crystal, symmetry, system, theory, remark, result
intermetallic Mg3In4, No. 148, (8-3-52) surface, r2SCAN+rVV10, -, surface energy 0.62 J/m²
Ho3Cu3AlSi2 (holmium copper aluminum silicide), No. 62, -, r2SCAN meta-GGA, -, bulk modulus 94 GPa
Ca4(CN2)N2, No. 62, -, HSE06 hybrid DFT, -, calculated band gap 2.69 eV
TiB2O5, No. 60, -, r2SCAN meta-GGA, -, volume 10.4 Å³ per atom
intermetallic CaFe2Ni3, No. 191, "double counting: fixed, kelvin: 600", "r2SCAN+DMFT at 600 K with a fixed double counting, paramagnetic", -, paramagnet's gap by DMFT 0.0 eV; paramagnet's largest lasting local moment along one axis by DMFT 2.29 μB; largest instantaneous local moment along one axis by DMFT 2.57 μB
In8Te, P-3m1, -, r2SCAN+rVV10, -, bulk modulus 41 GPa
Lu2Mg2NiCuBi4, R3m, (01-18) surface, r2SCAN meta-GGA, -, adsorption energy of whole H2 in r2SCAN -0.62 eV
Ca5Mg4Ge4 (calcium magnesium germanide), No. 87, -, r2SCAN meta-GGA, -, density 3.07 g/cm³; energy above competing phases 59 meV/atom; cohesive energy 3.09 eV/atom; states at Fermi level 0.17 per eV per atom
perovskite strontium hafnium sulfide, No. 62, -, evGW0 from r2SCAN, -, least direct gap by evGW0 2.82 eV
half-Heusler NbRuSb, F-43m, -, an optimally tuned hybrid with spin-orbit coupling, -, calculated band gap 0.57 eV
Sc5Hf2Cd2B12 (scandium hafnium cadmium boride), No. 164, -, r2SCAN meta-GGA, -, shear modulus 107 GPa; Young's modulus 261 GPa
Sr6MgTh6F30 (strontium magnesium thorium fluoride), No. 148, (3-1-21) surface, r2SCAN+rVV10, -, surface energy 0.71 J/m²
AlTi3N2 MAX phase, -, -, r2SCAN meta-GGA, -, magnetic moment 0.00 μB per atom
GdTiNbO6 (gadolinium titanium niobate), No. 14, -, HSE06 hybrid DFT, the magnetic order is undecided, largest atomic moment 6.88 μB; magnetisation 0.00 T; lead of parallel spins over the best other order -1 meV per magnetic atom
ScZr6TaN8 (scandium zirconium tantalum nitride), No. 225, -, DFT (PBEsol), -, magnetic moment 0.00 μB per atom
PtSbTe4, No. 10, -, r2SCAN+rVV10, -, density 8.07 g/cm³; energy above competing phases 59 meV/atom; cohesive energy 3.36 eV/atom; states at Fermi level 0.39 per eV per atom